PBEsol on HSE06 geometries predicts that an O vacancy (charge 0; 5.4 Å into the amorphous SiO2 from the interface at the C face (000-1) of 4H-SiC; nearest its centre are Si at 1.4 Å, Si at 1.4 Å and O at 2.2 Å) in a stack of nitrided SiO2 on the (0001) and (000-1) faces of 4H-SiC (remark: atoms' shifts narrowly missed their lab check; one small model of the interface) has an initial-state Si 2p binding-energy shift caused by the defect (mean over 2 atoms 1.4 Å from the defect's centre) of 0.08 eV, an initial-state O 1s binding-energy shift caused by the defect (one atom 2.2 Å from the defect's centre) of 0.12 eV, an initial-state O 1s binding-energy shift caused by the defect (one atom 2.4 Å from the defect's centre) of 0.12 eV, an initial-state O 1s binding-energy shift caused by the defect (one atom 2.5 Å from the defect's centre) of 0.13 eV, an initial-state O 1s binding-energy shift caused by the defect (mean over 2 atoms 2.6 Å from the defect's centre) of -0.02 eV and an initial-state O 1s binding-energy shift caused by the defect (one atom 2.7 Å from the defect's centre) of 0.04 eV.

PBEsol on HSE06 geometries gives interstitial H (charge +1; 4.9 Å into the amorphous SiO2 from the interface; nearest its centre are H at 0.0 Å, O at 1.0 Å and O at 1.6 Å) in a stack of SiO2 on Si0.75Ge0.25(110) strained to Si (remark: atoms' shifts narrowly missed their lab check; one small model of the interface) an initial-state Si 2p binding-energy shift caused by the defect (one atom 3.5 Å from the defect's centre) of 0.73 eV, an initial-state O 1s binding-energy shift caused by the defect (one atom 3.8 Å from the defect's centre) of 0.69 eV and an initial-state O 1s binding-energy shift caused by the defect (one atom 3.9 Å from the defect's centre) of 0.79 eV.

PBEsol on HSE06 geometries gives an O vacancy with added NH (charge 0; 0.2 Å into the amorphous Si4O5N2 from the interface; nearest its centre are H at 0.5 Å, N at 0.5 Å and Si at 1.9 Å) in a stack of Si4O5N2 on Si(001) (remark: atoms' shifts narrowly missed their lab check; one small model of the interface) an initial-state Si 2p binding-energy shift caused by the defect (one atom 1.9 Å from the defect's centre) of -0.30 eV, an initial-state Si 2p binding-energy shift caused by the defect (one atom 2.0 Å from the defect's centre) of -0.34 eV, an initial-state N 1s binding-energy shift caused by the defect (one atom 2.5 Å from the defect's centre) of 0.27 eV, an initial-state O 1s binding-energy shift caused by the defect (one atom 2.7 Å from the defect's centre) of -0.07 eV, an initial-state N 1s binding-energy shift caused by the defect (one atom 2.9 Å from the defect's centre) of -0.10 eV and an initial-state Si 2p binding-energy shift caused by the defect (one atom 2.9 Å from the defect's centre) of 0.00 eV.